When B$_{2}$NP (No. 160) is calculated with PET-OMAD-S (machine-learned potential), the average volume per atom is 8.7 Å3/atom.